Computed values

compound	case	functional	remark	result
a-In–Ga–Zn–O with cation ratio In:Ga:Zn = 4:1:1	O atom (neighbours Ga at 1.90 Å (which has 5 O), Zn at 2.05 Å (4 O), Zn at 2.06 Å (4 O), In at 2.16 Å (7 O)), undefected host, quenched structure no. 6, broadening width 1 eV, energies corrected to reproduce the experimental peak in ZnO	r2SCAN with a full core hole	such values missed their lab check; a learned potential made the glass	oxygen K-edge XAS onset (0.25 Mb cross-section threshold) 532.06 eV; spectral centroid Ec of the oxygen K-edge absorption in the range 528 to 548 eV 538.67 eV; photon energy of the 1st of 5 absorption maxima at the oxygen K edge 533.6 eV; energy position of oxygen K-edge XANES peak 2 of 5 536.0 eV; O K-edge XANES peak position (peak 3 of 5) 539.3 eV; position of the 4th of 5 absorption peaks at the O K edge 541.6 eV
a-In–Ga–Zn–O with cation ratio In:Ga:Zn = 2:2:1	O atom (neighbours Ga at 1.85 Å (which has 4 O), Ga at 1.99 Å (6 O), In at 2.07 Å (6 O)), defect-free, quenched sample 7, rearranged to a lower-energy structure, broadened by 1 eV, energy axis aligned to the experimental ZnO peak	r2SCAN with half a core hole	such values missed their lab check; a learned potential made the glass	oxygen K-edge XAS onset (0.25 Mb cross-section threshold) 531.71 eV; spectral centroid Ec of the oxygen K-edge absorption in the range 528 to 548 eV 538.94 eV; photon energy of the 1st of 4 absorption maxima at the oxygen K edge 534.5 eV; energy position of oxygen K-edge XANES peak 2 of 4 537.7 eV; O K-edge XANES peak position (peak 3 of 4) 541.6 eV; position of the 4th of 4 absorption peaks at the O K edge 545.0 eV
non-crystalline In-Ga oxide of metal composition In:Ga = 3:1	O atom (neighbours Ga at 1.86 Å (which has 4 O), In at 2.14 Å (6 O), In at 2.32 Å (6 O), In at 2.39 Å (6 O)), undefected host, quenched structure no. 7, broadening width 1 eV, energies corrected to reproduce the experimental peak in ZnO	r2SCAN with half a core hole	such values missed their lab check; a learned potential made the glass	oxygen K-edge XAS onset (0.25 Mb cross-section threshold) 532.21 eV; spectral centroid Ec of the oxygen K-edge absorption in the range 528 to 548 eV 538.49 eV; photon energy of the 1st of 2 absorption maxima at the oxygen K edge 534.4 eV; energy position of oxygen K-edge XANES peak 2 of 2 538.7 eV
non-crystalline In-Zn oxide of metal composition In:Zn = 1:1	O atom (neighbours Zn at 1.98 Å (which has 4 O), Zn at 1.99 Å (4 O), Zn at 2.04 Å (4 O), In at 2.24 Å (5 O)), undefected host, quenched structure no. 7, broadening width 1 eV, energies corrected to reproduce the experimental peak in ZnO	LAK with a full core hole on r2SCAN geometries	such values missed their lab check; a learned potential made the glass	oxygen K-edge XAS onset (0.25 Mb cross-section threshold) 531.88 eV; spectral centroid Ec of the oxygen K-edge absorption in the range 528 to 548 eV 538.39 eV; photon energy of the 1st of 3 absorption maxima at the oxygen K edge 533.5 eV; energy position of oxygen K-edge XANES peak 2 of 3 536.9 eV; O K-edge XANES peak position (peak 3 of 3) 545.0 eV
a-In–Ga–Zn–O with cation ratio In:Ga:Zn = 10:1:1	O atom (neighbours Ga at 1.82 Å (which has 4 O), In at 2.08 Å (4 O), In at 2.17 Å (5 O); 2.42 Å from the defect) at an O vacancy (charge +2; the missing O was bonded to 3 In and 1 Ga; nearest metals Ga at 2.2 Å, In at 2.3 Å, In at 2.8 Å and Ga at 3.9 Å), convolved with a 1 eV broadening function, energies calibrated on the observed peak of ZnO	LAK with a full core hole on r2SCAN geometries	such values missed their lab check; a learned potential made the glass; includes a lasting rearrangement of the glass	oxygen K-edge XAS onset (0.25 Mb cross-section threshold) 531.62 eV; spectral centroid Ec of the oxygen K-edge absorption in the range 528 to 548 eV 538.22 eV; photon energy of the 1st of 2 absorption maxima at the oxygen K edge 534.1 eV; energy position of oxygen K-edge XANES peak 2 of 2 536.0 eV
amorphous InGaZnO4	O atom (neighbours Ga at 1.87 Å (which has 4 O), Zn at 1.95 Å (4 O), Zn at 2.24 Å (5 O), In at 2.26 Å (6 O); 2.58 Å from the defect) at an O vacancy (charge +2; the missing O was bonded to 1 In, 1 Ga and 2 Zn; nearest metals Zn at 2.2 Å, Zn at 2.4 Å, Ga at 2.5 Å, In at 2.6 Å and Ga at 3.5 Å), 1 eV broadening, energy scale calibrated to ZnO's measured peak	r2SCAN with a full core hole	such values missed their lab check; a learned potential made the glass	oxygen K-edge XAS onset (0.25 Mb cross-section threshold) 532.33 eV; spectral centroid Ec of the oxygen K-edge absorption in the range 528 to 548 eV 538.35 eV; photon energy of the 1st of 2 absorption maxima at the oxygen K edge 534.1 eV; energy position of oxygen K-edge XANES peak 2 of 2 545.1 eV
a-In–Ga–Zn–O with cation ratio In:Ga:Zn = 2:3:1	O atom (neighbours Ga at 1.81 Å (which has 4 O), Ga at 1.87 Å (4 O), Zn at 1.92 Å (4 O); 2.65 Å from the defect) at an O vacancy (charge 0; the missing O was bonded to 1 In, 2 Ga and 1 Zn; nearest metals In at 1.6 Å, Ga at 1.7 Å, Ga at 2.3 Å, Zn at 2.8 Å and Ga at 3.4 Å), convolved with a 1 eV broadening function, energies calibrated on the observed peak of ZnO	r2SCAN with a full core hole	such values missed their lab check; a learned potential made the glass	oxygen K-edge XAS onset (0.25 Mb cross-section threshold) 532.45 eV; spectral centroid Ec of the oxygen K-edge absorption in the range 528 to 548 eV 538.82 eV; photon energy of the 1st of 3 absorption maxima at the oxygen K edge 534.7 eV; energy position of oxygen K-edge XANES peak 2 of 3 536.6 eV; O K-edge XANES peak position (peak 3 of 3) 545.1 eV
amorphous In-Ga-Zn oxide (In:Ga:Zn = 3:2:1)	O atom (neighbours Ga at 1.85 Å (which has 5 O), Ga at 2.04 Å (5 O), Zn at 2.05 Å (5 O), In at 2.15 Å (6 O)), defect-free, quenched sample 4, 1 eV broadening, energy scale calibrated to ZnO's measured peak	LAK with a full core hole on r2SCAN geometries	such values missed their lab check; a learned potential made the glass	oxygen K-edge XAS onset (0.25 Mb cross-section threshold) 532.64 eV; spectral centroid Ec of the oxygen K-edge absorption in the range 528 to 548 eV 538.84 eV; photon energy of the 1st of 3 absorption maxima at the oxygen K edge 535.1 eV; energy position of oxygen K-edge XANES peak 2 of 3 537.7 eV; O K-edge XANES peak position (peak 3 of 3) 540.1 eV